DD-RSH-CAM gives a Re dopant on a Ga site (Re_Ga) in luzonite-type Ga0.75Al0.25As (atomically ordered alloy) a distance from the Re atom to its nearest neighbour, As (charge -1) of 2.39 Å and a displacement of the Re atom from the lattice site (charge -1) of 0.12 Å.